| crystal | symmetry | theory | remark | energy relative to the P4/ncc structure [meV/atom] |
|---|---|---|---|---|
| h-tungsten trioxide | P6/mmm | r²SCAN | doubtful: it includes the strain energy of another functional's geometry | 38.75 |